1. ordered GaTe0.5S0.5 (P-6m2), P3m1 ordering, 0% unlike pairs: MS-B86bl (remark: doubtful: it includes the strain energy of another functional's geometry) ΔE relative to the P63mc configuration -0.009 meV per atom